SrNbF₇ (P2₁/m, No. 11) by HSE06 -> electronic permittivity 2.39, refractive index 1.55, birefringence 0.029, reflectance below the gap 0.046, electronic polarisability 8.90 Å³ per formula unit
Ba₂TeF₂ (I4/mmm, No. 139) by HSE06 -> electronic permittivity 4.08, refractive index 2.02, birefringence 0.204, reflectance below the gap 0.114, electronic polarisability 16.0 Å³ per formula unit
NdZnPO (R-3m, No. 166) by HSE06 -> electronic permittivity 7.32, refractive index 2.70, birefringence 0.151, reflectance below the gap 0.212, electronic polarisability 11.5 Å³ per formula unit
Y₂HfO₅ (Cmcm, No. 63) by HSE06 -> electronic permittivity 3.37, refractive index 1.84, birefringence 0.041, reflectance below the gap 0.087, electronic polarisability 13.1 Å³ per formula unit